DFT results

r2SCAN-D4/SMD//B3LYP-D4 with no outer waters run on aqueous equilibrium [Y(C3H2O4)(H2O)5]⁺ + C3H2O4²⁻ ⇌ [Y(C3H2O4)2(H2O)5]⁻, ligand, in any protonation state: malonate (remark: the same calculation in ωB97M-V/SMD missed its lab check; the method's mean absolute error on like measurements is 10.1 log units) finished: log10 of the complex formation constant at 25 °C = 10.7
r2SCAN-D4/SMD//B3LYP-D4 with no outer waters run on aqueous complexation reaction In(H₂PO₄)₂(H₂O)₄⁺ + H₂PO₄⁻ = In(H₂PO₄)₃(H₂O)₃⁰ + H₂O, ligand, in any protonation state: phosphate (remark: the same calculation in ωB97M-V/SMD missed its lab check; the method's mean absolute error on like measurements is 10.1 log units) finished: log10 of the complex formation constant at 25 °C = 10.2
LC-ωPBE-D3(BJ)/SMD//B3LYP-D4 with no outer waters run on formation of [Ru(C₆H₁₈N₄)(H₂O)₂]³⁺ from [Ru(H₂O)₆]³⁺ and C₆H₁₈N₄ in aqueous solution with release of 4 H₂O, ligand, in any protonation state: triethylenetetramine (remark: the same calculation in ωB97M-V/SMD missed its lab check; the method's mean absolute error on like measurements is 10.4 log units) finished: log10 of the complex formation constant at 25 °C = 60.0
r2SCAN-D4/SMD//B3LYP-D4 with no outer waters run on aqueous reaction [Mn(H₂O)₆]2+ + C₁₀H₁₂N₂O₈4- ⇄ [Mn(C₁₀H₁₂N₂O₈)(H₂O)]2- + 5 H₂O, ligand, in any protonation state: ethylenediaminetetraacetate (remark: the same calculation in ωB97M-V/SMD missed its lab check; the method's mean absolute error on like measurements is 10.1 log units) finished: log10 of the complex formation constant at 25 °C = 40.4
r2SCAN-D4/SMD//B3LYP-D4 with no outer waters run on reaction [Cr(C₃H₂O₄)(H₂O)₄]⁺ + C₃H₂O₄²⁻ ⇌ [Cr(C₃H₂O₄)₂(H₂O)₂]⁻ + 2 H₂O in aqueous solution, ligand, in any protonation state: malonate (remark: the same calculation in ωB97M-V/SMD missed its lab check; the method's mean absolute error on like measurements is 10.1 log units) finished: log10 of the complex formation constant at 25 °C = 21.1
ωB97M-V/SMD//B3LYP-D4 with no outer waters run on reaction [Ir(H₂O)₆]³⁺ + C₂H₂N₃⁻ ⇌ [Ir(C₂H₃N₃)(OH)(H₂O)₄]²⁺ + H₂O in aqueous solution, ligand, in any protonation state: 1,2,4-triazole (remark: this method missed its lab check; the method's mean absolute error on like measurements is 9.3 log units) finished: log10 of the complex formation constant at 25 °C = 27.5, standard reaction free energy ΔG° at 25 °C = -157.2 kJ mol⁻¹
ωB97M-V/C-PCM//B3LYP-D4 with no outer waters run on equilibrium [Ce(C₆H₄O₂)₂(H₂O)₄]⁻ + C₆H₄O₂²⁻ ⇌ [Ce(C₆H₄O₂)₂(C₆H₅O₂)(OH)]³⁻ + 3 H₂O in aqueous solution, ligand, in any protonation state: catecholate (remark: the same calculation in ωB97M-V/SMD missed its lab check) finished: log10 of the complex formation constant at 25 °C = 18.1
r2SCAN-D4/SMD//B3LYP-D4 with no outer waters run on binding of C₂H₂N₃⁻ to [Au(C₂H₃N₃)(OH)] in water to give [Au(C₂H₂N₃)₂]⁻ and H₂O, ligand, in any protonation state: 1,2,4-triazole (remark: the same calculation in ωB97M-V/SMD missed its lab check; the method's mean absolute error on like measurements is 10.1 log units) finished: log10 of the complex formation constant at 25 °C = 14.6
r2SCAN-D4/SMD//B3LYP-D4 with 12 explicit outer waters run on aqueous complexation of the [Cd(C₂H₃O₂)(H₂O)₅]⁺ cation by the C₂H₃O₂⁻ anion to produce [Cd(C₂H₃O₂)₂(H₂O)₃] + 2 H₂O, ligand, in any protonation state: acetate (remark: the same calculation in ωB97M-V/SMD missed its lab check; the method's mean absolute error on like measurements is 2.9 log units) finished: log10 of the complex formation constant at 25 °C = 3.9
r2SCAN-D4/SMD//B3LYP-D4 with 12 explicit outer waters run on reaction [Co(H₂O)₆]³⁺ + C₆H₄N₃⁻ ⇌ [Co(C₆H₅N₃)(OH)(H₂O)₄]²⁺ + H₂O in aqueous solution, ligand, in any protonation state: benzotriazole (remark: the same calculation in ωB97M-V/SMD missed its lab check; the method's mean absolute error on like measurements is 2.9 log units) finished: log10 of the complex formation constant at 25 °C = 10.5
r2SCAN-D4/SMD//B3LYP-D4 with no outer waters run on the aqueous equilibrium [Au(NH2OH)(H2O)]⁺ + NH2OH ⇌ [Au(NH2OH)2]⁺ + H2O, ligand, in any protonation state: hydroxylamine (remark: the same calculation in ωB97M-V/SMD missed its lab check; the method's mean absolute error on like measurements is 10.1 log units) finished: log10 of the complex formation constant at 25 °C = 10.2
LC-ωPBE-D3(BJ)/SMD//B3LYP-D4 with no outer waters run on reaction of [Ce(C₂O₄)(H₂O)₆]²⁺ with C₂O₄²⁻ in water to give [Ce(C₂O₄)₂(H₂O)₅] and H₂O, ligand, in any protonation state: oxalate (remark: the same calculation in ωB97M-V/SMD missed its lab check; the method's mean absolute error on like measurements is 10.4 log units) finished: log10 of the complex formation constant at 25 °C = 18.4